We ran DFT-LDA on willemite-II trisilicon tetranitride in I-43d, no. 220 and found that its lowest optical phonon at the zone centre (negative if imaginary) is 277.0 cm⁻¹.